Computed values

- Si5C3Ge2 (C2), neutral missing Si atom (V(Si)) (site 2 of 3), 30-atom cell, from the pure elements: GGA-PBE (remark: doubtful: it includes the strain energy of another functional's geometry) defect formation energy 3.3 eV
- (010)-oriented PtNiGe2 surface (P2_1/m), 7.3 Å film: DFT-LDA density of states within about 0.2 eV of the Fermi level 0.518 states/eV per atom
- Al (Fm-3m), (111) surface, 11.7 Å film: PET-OMAD-S (machine-learned potential) surface energy 1.0 J/m² [measured: Al (Fm-3m): mean surface energy 1.14 J/m² (at 23-32% of melting temperature, possibly oxidized surface, void annealing)]
- InN, (10-10) film, about 12 Å thick, with Ga for the outermost In: HSE06@PBE theoretical band gap 0.9 eV
- Ni4AgCuSn2 (R-3m): r²SCAN density of states within about 0.4 eV of the Fermi level 0.549 states/eV per atom
- YGaAlN3 (Cm): DFT-LDA mean distance from Al to its 4 nearest neighbours 1.886 Å
- W4Re (R-3m), (0001) surface, 13.6 Å film: DFT-LDA density of states within about 0.2 eV of the Fermi level 0.558 states/eV per atom
- (11-20)-oriented lithium osmate surface (R-3c), 5.1 Å film: r²SCAN work function 5.1 eV
- (11-20)-oriented 1T-rhodium ditelluride surface (P-3m1), 9.8 Å film: GGA-PBEsol work function 4.9 eV
- β-brass (CuZn) (Pm-3m), (110) surface, 8.2 Å film: GGA-PBEsol work function 4.8 eV
- (11-20)-oriented Si2GeSn surface (P3m1), 4.1 Å film, hydrogen-capped: GGA-PBEsol distance between the film's outermost nuclei other than H 2.099 Å, shortest distance between two atoms other than H 2.353 Å
- PbCdTe2, neutral missing Pb atom (V(Pb)) in a sheet, 36-atom cell: GGA-PBE (remark: doubtful) work function 3.7 eV
- Ga6N3P2As (P3m1): PET-MAD-S 1.6 (machine-learned potential) shear modulus (Hill average) 59.91 GPa, Young's modulus (Hill average) 152.7 GPa, elastic constant C11 187.2 GPa, elastic constant C12 70.04 GPa, elastic constant C13 65.93 GPa, elastic constant C33 240.9 GPa
- hexagonal close-packed osmium, Pt substitutional (Pt(Os)), 1 in 36: GGA-PBE substitution energy 0.4 eV
- Au3Bi (Pmmn): MACE-MPA-0 (machine-learned potential) volume 22 Å³ per atom
- Hf2ZrSe6 (C2/m), two-dimensional crystal, 1 layer: PBE+D3(BJ) mean distance to the nearest neighbour 2.671 Å, height between the outermost atoms 3.174 Å, lattice constant a 3.764 Å, lattice constant b 19.37 Å
- (110)-oriented tin disulfide surface (I-42d), 6.5 Å film: GGA-PBE mean distance to the nearest neighbour 2.340 Å, distance between the film's outermost nuclei 6.400 Å, shortest distance between two atoms 2.231 Å
- (100)-oriented Ni2GeSi surface (P2_1), 9.3 Å film: GGA-PBE density of states within about 0.2 eV of the Fermi level 0.403 states/eV per atom
- Ge2SbGaTe5 (P3m1), neutral missing Te atom (V(Te)) (next to 6 Ge), 36-atom cell: DFT-LDA density of states within about 0.4 eV of the Fermi level 0.340 states/eV per atom
- Pb2HfTiO6 (P4/mmm): WC (remark: doubtful: it includes the strain energy of another functional's geometry) energy of formation -2.5 eV per atom
- TaNi2 (I4/mmm), (001) surface, 7.8 Å film: GGA-PBEsol density of states within about 0.2 eV of the Fermi level 0.877 states/eV per atom
- (110)-oriented calcium carbide-I surface (I4/mmm), 16.2 Å film: HSE06@PBE electron affinity 3.1 eV
- TiCrO4 (Pmn2_1): GGA-PBEsol energy of formation -2.5 eV per atom
- ScInN2 (C2/m): GGA-PBE lattice constant a 10.80 Å, lattice constant b 3.264 Å, lattice constant c 5.630 Å, density 6.364 g/cm³, mean distance to the nearest neighbour 2.276 Å, β of the conventional cell 99.23 °